Computed values

formula	symmetry	case	functional	result
GaZnYGe	#164	-	r²SCAN	mean atomic volume 20.4 A^3/atom
MoBi31As16SeS31	#6	-	r2SCAN+rVV10	bulk elastic modulus 38 GPa
Be8Se8O33	#1	-	r²SCAN	net magnetization 0.00 μ_B/atom
YZr3N4	Pm-3m	-	r²SCAN	bulk elastic modulus 238 GPa
Y2Co3GaO8	P-1	-	r²SCAN	net magnetization 0.00 μ_B/atom
La4LiTe5	#79	(001) slab	r2SCAN+rVV10	γ_surf 0.55 J/m^2
CrTe3O12	#4	-	HSE06	calculated VBM–CBM gap 2.87 eV
Ti3C2As	#164	-	r²SCAN	mean atomic volume 12.3 A^3/atom